First-principles data

According to DD-PBE0 on HSE06 geometries, Si on Zr's site next to Sr on Zr's site in monoclinic ZrO2 (P21/c) (charge -1, spin 1/2, about C1 symmetry, nucleus: Zr with 7 O at 2.08 to 2.27 Å, 2.27 Å from the atom with the most spin) (remark: this charge is never the stable one) has a ⁹¹Zr quadrupole coupling constant CQ of -35.4 MHz and a local spin population from Voronoi analysis of -0.015 electrons.